First-principles data

HSE06 predicts that Na3In2CrO6 (C2/m) has a largest sphere-integrated Cr moment magnitude of 2.53 μ_B.

HSE06 predicts that TaMn2O5 (#63) has a largest sphere-integrated Mn moment magnitude of 3.78 μ_B.

HSE06 gives SrCuSe2O8 (#2) a largest sphere-integrated Cu moment magnitude of 0.80 μ_B.

HSE06 gives C10H32CoN6O16S2 (P-1) a largest sphere-integrated Co moment magnitude of 2.66 μ_B.

HSE06 gives BaF3 (#166) a largest sphere-integrated F moment magnitude of 0.68 μ_B.

HSE06 predicts that Cr3TeI6Cl (#156) has a largest sphere-integrated Cr moment magnitude of 3.21 μ_B, a largest sphere-integrated Te moment magnitude of 0.39 μ_B and a largest sphere-integrated I moment magnitude of 0.10 μ_B.

HSE06 predicts that Cu2AsO4 (#2) has a largest sphere-integrated Cu moment magnitude of 0.77 μ_B.

HSE06 gives PtNiTl2O6 (#12) a largest sphere-integrated Ni moment magnitude of 1.70 μ_B.

HSE06 gives PaCrSb2O8 (#65) a largest sphere-integrated Cr moment magnitude of 2.56 μ_B.

HSE06 predicts that Ti2FrBr7 (#11) has a largest sphere-integrated Ti moment magnitude of 0.83 μ_B.

HSE06 predicts that MnYbF5 (#15) has a largest sphere-integrated Mn moment magnitude of 4.17 μ_B and a largest sphere-integrated Yb moment magnitude of 0.97 μ_B.

HSE06 predicts that CdMoO2(PO4) (P21/c) has a largest sphere-integrated Mo moment magnitude of 0.43 μ_B.

HSE06 predicts that CuSr2BaF8 (#2) has a largest sphere-integrated Cu moment magnitude of 0.81 μ_B.

HSE06 gives MnNb3O6 (C2/m) a largest sphere-integrated Mn moment magnitude of 4.33 μ_B and a largest sphere-integrated Nb moment magnitude of 0.21 μ_B.

HSE06 predicts that Fe-langasite TaFe3Sr3Si2O14 has a largest sphere-integrated Fe moment magnitude of 3.87 μ_B and a largest sphere-integrated O moment magnitude of 0.16 μ_B.

HSE06 gives CaSc2MoO6 (P1) a largest sphere-integrated Mo moment magnitude of 1.08 μ_B.

HSE06 gives Fe3LiCl8 (#12) a largest sphere-integrated Fe moment magnitude of 4.11 μ_B and a largest sphere-integrated Cl moment magnitude of 0.15 μ_B.

HSE06 predicts that Li4HfIrO6 (C2) has a largest sphere-integrated Ir moment magnitude of 0.52 μ_B.

HSE06 gives MnCdCl6 (#166) a largest sphere-integrated Mn moment magnitude of 3.21 μ_B.

HSE06 gives FrMnF4·2H2O (#15) a largest sphere-integrated Mn moment magnitude of 3.29 μ_B.

HSE06 predicts that TiNb2O6 (C2) has a largest sphere-integrated Ti moment magnitude of 0.66 μ_B and a largest sphere-integrated Nb moment magnitude of 0.29 μ_B.

HSE06 gives OsBaO3 (#221) a largest sphere-integrated Os moment magnitude of 0.94 μ_B and a largest sphere-integrated O moment magnitude of 0.25 μ_B.

HSE06 predicts that SrCo(SeO4)2 (R-3) has a largest sphere-integrated Co moment magnitude of 2.66 μ_B.

HSE06 gives Mg6CuCaO8 (#123) a largest sphere-integrated Cu moment magnitude of 0.76 μ_B.

HSE06 gives VIrCaO6 (#15) a largest sphere-integrated Ir moment magnitude of 0.78 μ_B and a largest sphere-integrated O moment magnitude of 0.31 μ_B.

HSE06 predicts that ordered Ba3GaI1.5Br0.5 (#12) has a largest sphere-integrated Ga moment magnitude of 0.42 μ_B.

HSE06 predicts that ordered MnI2.5Cl0.5 (#6) has a largest sphere-integrated Mn moment magnitude of 4.35 μ_B and a largest sphere-integrated I moment magnitude of 0.27 μ_B.

HSE06 gives C12H14Br2CuN2 (P21/c) a largest sphere-integrated Cu moment magnitude of 0.64 μ_B.

HSE06 gives Mn2H2I7 (#1) a largest sphere-integrated Mn moment magnitude of 4.52 μ_B.

HSE06 predicts that Ce3B2N4 (Immm) has a largest sphere-integrated Ce moment magnitude of 0.94 μ_B.

HSE06 gives double perovskite UNiSr2O6 a largest sphere-integrated Ni moment magnitude of 1.71 μ_B.

HSE06 predicts that Ag3Rb4F10 (#139) has a largest sphere-integrated Ag moment magnitude of 0.61 μ_B and a largest sphere-integrated F moment magnitude of 0.12 μ_B.